Simulation summary

Formula & Symmetry & System & Functional & Result \\
\hline
MgCu2SnSe4(1 0 0) surface & C2/m & 6.3 Å film & DFT-PBEsol & electronic DOS in a window of about ±0.2 eV centered on the Fermi energy 0.456 states/eV per atom \\
Ru2RhCo2 & R3m & - & DFT-PBEsol & electronic DOS in a window of about ±0.2 eV centered on the Fermi energy 1.349 states/eV per atom; spin polarization P close to the Fermi level -4.40 %; max. atomic spin moment m_s 1.385 μB \\
TiNb3Ru6Al2(10-10) surface & P-3m1 & 11.3 Å film & DFT-r2SCAN & electronic DOS in a window of about ±0.2 eV centered on the Fermi energy 0.496 states/eV per atom \\
Ni2GeSi & Pmn21 & - & DFT-PBEsol & electronic DOS in a window of about ±0.2 eV centered on the Fermi energy 0.286 states/eV per atom \\
Ta3WMo2 & Amm2 & (010) surface, 6.4 Å film & DFT-PBEsol & electronic DOS in a window of about ±0.2 eV centered on the Fermi energy 1.266 states/eV per atom \\
CSi3(11-20) surface & P3m1 & 5.1 Å film & DFT-PBE & electronic DOS in a window of about ±0.2 eV centered on the Fermi energy 0.485 states/eV per atom \\
ScAg2(1 0 0) surface & I4/mmm & 7.1 Å film & DFT-PBEsol & electronic DOS in a window of about ±0.2 eV centered on the Fermi energy 0.796 states/eV per atom \\
Co2NiSi6 & P-3m1 & - & DFT-PBEsol & electronic DOS in a window of about ±0.2 eV centered on the Fermi energy 0.230 states/eV per atom \\